r2SCAN meta-GGA gives paraelectric cesium dihydrogen phosphate (-4.5% uniaxial strain along [001]) an energy relative to the unstrained cell of 3.653 meV/atom and a uniaxial stress, positive in tension of -1.955 GPa. PET-OMat-S (machine-learned potential) predicts that Al₂Ni₃Ti₃ in Pm (+2% uniaxial strain along [001], other dimensions held) has an energy relative to the unstrained cell of 3.761 meV/atom and a uniaxial stress, positive in tension of 4.233 GPa. PET-OMat-S (machine-learned potential) predicts that TiNbN2 in P2/m (+0.8% biaxial strain in the (001) plane) has an energy relative to the unstrained cell of 1.485 meV/atom and a mean in-plane stress, positive in tension of 2.871 GPa. DFT-LDA predicts that In₃Ni₂ in P3̄m1 (-2% biaxial strain in the (0001) plane) (remark: doubtful) has an energy relative to the unstrained cell of 9.693 meV/atom. GGA-PBEsol predicts that YFe4Al8 in I4/mmm (-1.6% biaxial strain in the (001) plane) (remark: doubtful) has an energy relative to the unstrained cell of 7.492 meV/atom. Tersoff (force field) gives Ge in Ia-3 (-1.5% biaxial strain in the (110) plane) an energy relative to the unstrained cell of 4.021 meV/atom and a mean in-plane stress, positive in tension of -2.076 GPa. GGA-PBEsol gives silica (SiO₂) in I4/mmm (-3% uniaxial strain along [100], other dimensions held) an energy relative to the unstrained cell of 3.032 meV/atom and a uniaxial stress, positive in tension of -1.215 GPa. GGA-PBEsol predicts that Al₂Ba₃O₈Ti in Cm (+0.5% biaxial strain in the (001) plane) has an energy relative to the unstrained cell of 0.278 meV/atom and a mean in-plane stress, positive in tension of 0.733 GPa. rVV10 gives MoS₈W₃ in P6̄m2 (+1.2% shear strain between [0001] and [11-20]) an energy relative to the unstrained cell of 0.120 meV/atom and a shear stress of 0.169 GPa. GGA-PBEsol gives cadmium metastannate (CdSnO₃) in R32 (+1.6% biaxial strain in the (11-20) plane) an energy relative to the unstrained cell of 3.687 meV/atom and a mean in-plane stress, positive in tension of 2.918 GPa. PET-OMAD-S+D3(BJ) (machine-learned potential) gives MgZn4S5 in R3m (+3% biaxial strain in the (0001) plane) an energy relative to the unstrained cell of 15.09 meV/atom and a mean in-plane stress, positive in tension of 4.042 GPa. r2SCAN meta-GGA predicts that a two-dimensional crystal of Bi₂GeTe₄ (+1.6% biaxial strain in its plane) has an energy relative to the unstrained cell of 3.939 meV/atom and a mean in-plane stress, positive in tension of 1.652 N/m. PET-OMat-S (machine-learned potential) predicts that titanium orthosilicate (TiSiO₄) in Pmma (+2.25% biaxial strain in the (001) plane) has an energy relative to the unstrained cell of 5.698 meV/atom and a mean in-plane stress, positive in tension of 1.952 GPa. SevenNet-l3i5+D3(BJ) (machine-learned potential) gives Mo₄SSe₇ in P3m1 (-0.8% biaxial strain in the (0001) plane) an energy relative to the unstrained cell of 1.676 meV/atom and a mean in-plane stress, positive in tension of -1.726 GPa. MACE-MPA-0+D3(BJ) (machine-learned potential) predicts that tetragonal Ruddlesden-Popper Hf₂O₇Sr₃ (+1.6% biaxial strain in the (001) plane) has an energy relative to the unstrained cell of 6.927 meV/atom and a mean in-plane stress, positive in tension of 4.556 GPa. r2SCAN meta-GGA gives wolframite-type ScTaO4 in P2/c (+3% uniaxial strain along [001], other dimensions held) (remark: doubtful) an energy relative to the unstrained cell of 9.838 meV/atom.